{"formula": "orthorhombic AlPd2O6", "sg": "Cmmm", "xc": "r2SCAN", "average volume per atom [Å^3/atom]": 10.1}
{"formula": "Zr30BeIn4CBi18", "sg": "P31m", "xc": "LDA", "average volume per atom [Å^3/atom]": 21.4}
{"formula": "monoclinic CuNi15La47C", "sg": "Cm", "xc": "r2SCAN", "average volume per atom [Å^3/atom]": 29.8}
{"formula": "K2Mg7Sn2As8", "sg": "P-4m2", "xc": "r2SCAN+rVV10", "average volume per atom [Å^3/atom]": 25.9}
{"formula": "monoclinic TiAlYCaO6", "sg": "Pc", "xc": "r2SCAN", "average volume per atom [Å^3/atom]": 10.6}
{"formula": "trigonal SrSiBH", "sg": "P3m1", "xc": "r2SCAN", "average volume per atom [Å^3/atom]": 14.5}
{"formula": "triclinic Sn5Zn5MnSiSb3As9", "sg": "P1", "xc": "r2SCANh", "average volume per atom [Å^3/atom]": 26.2}
{"formula": "rhombohedral PdNiEr3", "sg": "R3", "xc": "r2SCAN", "average volume per atom [Å^3/atom]": 22.3}